Simulation summary

wurtzite ZnO (space group P63mc), Ni on Zn's site, charge +1, spin 3/2, about C3v symmetry, nucleus: Zn with 4 O at 1.95 to 2.03 Å, 3.25 Å from the atom with the most spin, mean of 6 alike; r2SCAN on HSE06 geometries (remark: the isotropic part lacks core polarization); ⁶⁷Zn Fermi contact parameter a -1.28 MHz; ⁶⁷Zn dipolar hyperfine coupling T (A∥ = a_iso + 2T) 0.32 MHz
monoclinic ZnGaInO4 (space group P2/m, no. 10), point defect v_Ga, Ga and Zn ordered in rows, charge -2, spin 1/2, about Cs symmetry, nucleus: Zn with 4 O at 1.95 to 2.01 Å, 1.97 Å from the atom with the most spin, mean of 2 alike; DD-PBE0 on HSE06 geometries (remark: this charge is never the stable one; a lower, rearranged state exists; the state is in doubt; the isotropic part lacks core polarization); ⁶⁷Zn Fermi contact parameter a -17.6 MHz; ⁶⁷Zn dipolar hyperfine coupling T (A∥ = a_iso + 2T) -1.77 MHz